DFT results

Compound	Case	Functional	Remark	Ru 3d5/2 XPS peak position on a Fermi-referenced binding-energy scale calibrated with one measured line [eV]	XPS chemical shift of Ru 3d5/2 from the substrate component [eV]
Ru(0001) with 1 ML of H in fcc sites	surface Ru atom (bonded to 2 H and 9 Ru; level with the adsorbate-free surface's top heavy atom; one of 3 alike) beside reacted SiMe3(NEt2) (turned into C7H20NSi (with H from the slab, with no bond to the surface)), coverage 0.99 per nm²	PBEsol ΔSCF on r2SCAN+rVV10 geometries	its lab check passed, but had no case like this; other products may be lower	279.72	-0.27